r2SCAN+U predicts that Rb2GeO3 (C2/c) has a net magnetic moment μ of 0.00 μB per atom.
r2SCAN+U predicts that Rb2Mn2(TeO3)3 (R3m) has a net magnetic moment μ of 0.00 μB per atom.